Task: estimate the r2SCAN result for Zr<sub>12</sub>RhIn<sub>3</sub> (P4/mmm, #123).
Answer: heat of formation -0.26 eV atom⁻¹

Q: What does r2SCAN give for Ta7Mo (Pmmm)?
A: The heat of formation is -0.05 eV atom⁻¹.

Q: What does r2SCAN give for LiAcNp<sub>2</sub>N<sub>4</sub> (Cmcm, #63)?
A: The heat of formation is -1.44 eV atom⁻¹.

Task: estimate the r2SCAN result for VAuAl (P4/nmm, #129).
Answer: heat of formation -0.33 eV atom⁻¹

Q: What does r2SCAN give for Na<sub>2</sub>CaGe (Pmmn, #59)?
A: The heat of formation is -0.31 eV atom⁻¹.

Q: What does r2SCAN give for HfMnSi<sub>2</sub> (Immm, #71)?
A: The heat of formation is -0.61 eV atom⁻¹.

Q: What does r2SCAN give for Sr<sub>2</sub>UN<sub>3</sub> (Fddd, #70)?
A: The heat of formation is -1.39 eV atom⁻¹.

Q: What does r²SCAN+rVV10 give for SnBi<sub>2</sub>Se (P2<sub>1</sub>/m, #11)?
A: The heat of formation is -0.15 eV atom⁻¹.

Q: What does r2SCAN give for Li<sub>4</sub>Si<sub>2</sub>H (Cmmm, #65)?
A: The heat of formation is -0.31 eV atom⁻¹.

Task: estimate the r2SCAN result for NiCo4S8 (F-43m).
Answer: heat of formation -0.45 eV atom⁻¹

Q: What does r²SCAN+U give for RbNpO<sub>2</sub>(NO<sub>3</sub>)<sub>3</sub> (R-3c, #167)?
A: The heat of formation is -1.27 eV atom⁻¹.

Task: estimate the r2SCAN result for ZrCu<sub>4</sub>Al<sub>8</sub> (I4/mmm, #139).
Answer: heat of formation -0.29 eV atom⁻¹

Q: What does r2SCAN give for La<sub>5</sub>Ga<sub>2</sub>As (I4/mcm, #140)?
A: The heat of formation is -0.78 eV atom⁻¹.

Q: What does r2SCAN give for Sc<sub>6</sub>CBi<sub>2</sub> (Fm-3m, #225)?
A: The heat of formation is -0.58 eV atom⁻¹.

Task: estimate the r2SCAN result for La<sub>2</sub>Rh<sub>3</sub>GeSi<sub>4</sub> (P-4m2, #115).
Answer: heat of formation -0.90 eV atom⁻¹

Q: What does r2SCAN give for DyAgZrS4 (Imma)?
A: The heat of formation is -1.68 eV atom⁻¹.

Task: estimate the r2SCAN result for NiPSe (P2<sub>1</sub>3, #198).
Answer: heat of formation -0.32 eV atom⁻¹

Task: estimate the r2SCAN result for TaAl (P2<sub>1</sub>/m, #11).
Answer: heat of formation -0.28 eV atom⁻¹
As measured, TaAl (phase not stated) has a formation enthalpy of -19.2 kcal/mol (298 K).

Q: What does r2SCAN give for FrGaO<sub>2</sub> (Ima2, #46)?
A: The heat of formation is -1.91 eV atom⁻¹.

Task: estimate the r2SCAN result for Y<sub>4</sub>CuS<sub>3</sub> (Cmmm, #65).
Answer: heat of formation -1.75 eV atom⁻¹

Task: estimate the r2SCAN result for orthorhombic Ti<sub>6</sub>Sn<sub>5</sub>.
Answer: heat of formation -0.37 eV atom⁻¹

Task: estimate the r²SCAN+rVV10 result for C<sub>9</sub>H<sub>9</sub>N (P2<sub>1</sub>/c, #14).
Answer: heat of formation 0.06 eV atom⁻¹

Task: estimate the r²SCAN+rVV10 result for C<sub>5</sub>H<sub>5</sub>AlBr<sub>3</sub>N (P2<sub>1</sub>/c, #14).
Answer: heat of formation -0.40 eV atom⁻¹

Q: What does r²SCAN+rVV10 give for Cs3TmAc2Se6 (C2/m)?
A: The heat of formation is -2.06 eV atom⁻¹.